Computed values

crystal & symmetry & functional & frequency of the strongest IR mode [1/cm] & highest infrared intensity among the vibrational modes [km/mol] & total IR intensity [km/mol] & maximum polar LO phonon wavenumber [1/cm] \\
\hline
CrSO$_4$·5H$_2$O & P-1 & r²SCAN+U+rVV10 and HSE06 & 3352 & 3078 & 22218 & 3659 \\
CuCrF$_5$ & C2/c & r²SCAN+U and HSE06 & 590 & 862 & 2405 & 754 \\